Calculated properties

Ba2 F7 Mn2 O3 P1 in P21/c, No. 14 | r2SCAN+U | occupation n_5p per Ba atom 6.0 | occupied Ba 5p band centre relative to the VBM -11.17 eV | occupation n_3d per Mn atom 5.2 | occupied Mn 3d band centre relative to the VBM -1.92 eV | occupation n_3p per P atom 1.1 | occupied P 3p band centre relative to the VBM -6.55 eV
Pt2 Ta3 V3 in Pmm2, No. 25 | DFT-r2SCAN | total spin magnetic moment with spin-orbit coupling 0.52 μB per formula unit
Ni2 Pt4 Rh3 in C2/m, No. 12 | DFT-r2SCAN | occupation n_3d per Ni atom 8.7 | mean energy of the filled nickel 3d states measured from the Fermi level -2.09 eV | occupation n_4d per Rh atom 8.2 | mean energy of the filled rhodium 4d states measured from the Fermi level -2.86 eV | occupation n_5d per Pt atom 8.9 | mean energy of the filled platinum 5d states measured from the Fermi level -3.76 eV
Er3 Ga9 Pt2 in Immm, No. 71 | DFT-r2SCAN | shortest Ga–Ga bond length 2.47 angstrom | nearest-neighbour bond length d(Pt–Ga) 2.53 angstrom | nearest-neighbour bond length d(Er–Ga) 2.99 angstrom